Calculated properties

[r2SCAN on r2SCAN+rVV10 geometries] Ge(100)-(2×1):H,OH with one of each on every dimer and all OH along the same edge of the row, Ru atom (in HO4Ru; bonded to 4 O) of reacted RuO4 (turned into HO4Ru (with H from the slab, on Ge)), coverage 0.78 per nm² (remark: other products may be lower; less sure, as electrons probably drifted into a level that the hole pulls down): Bader charge on Ru in the core-hole state, including the charge of the hole = 1.27 e, Bader electrons gained by the adsorbate upon core-hole creation (overestimates the charge transfer) = 0.51
[r2SCAN on HSE06 geometries] HfO2 [Pca21], N on O's site next to Ta on Hf's site, charge +1, spin 1/2, on the O site with 3 Hf at a mean 2.10 Å, about C1 symmetry, nucleus: Hf with 6 O at 2.03 to 2.24 Å and 1 N at 2.25 Å, 2.25 Å from the atom with the most spin (remark: the electron may be partly the host's own): net unpaired spin inside the atomic Voronoi polyhedron = -0.007 electrons
[DD-r2SCAN] bixbyite In2O3, point defect Os_{In}, on the In site with 6 O neighbours at a mean 2.18 Å, net spin 3 μB at charge +2 and 2 μB at charge +1: (+1/+2) level relative to the valence band maximum = 2.59 eV, (+1/+2) level's depth below the conduction band minimum = 0.93 eV
[r2SCAN+rVV10] otherwise bare Si(001)-(2×1), reaction F* + H* → HF(g) (recombinative desorption) at facing atoms of two dimer rows (Ge-F and Ge-H), 2.36 nm² cell (remark: not checked against measurements; a state with two lone dangling bonds may have a lower, spin-polarized form): reaction energy including product desorption = 1.49 eV, energy change of reaction up to the adsorbed products = 1.15 eV, product desorption energy = 0.34 eV